[r2SCAN] Ruddlesden-Popper Ti₂Ca₃O₇, at a temperature of 300 K: κL along a = 3.3 W m⁻¹ K⁻¹, lattice thermal conductivity κl in the b direction = 3.6 W m⁻¹ K⁻¹, lattice thermal conductivity along [001] = 3.6 W m⁻¹ K⁻¹